First-principles data

## Ti<sub>2</sub>RuNiGe<sub>2</sub> in #31, (100) surface, t<sub>film</sub> = 5.7 Å
hybrid DFT (HSE06) results
remark: doubtful: the cells may differ in a second way, such as a distortion that only some of them made, so their differences needn't come from the stated change
workfunction: 4.47 eV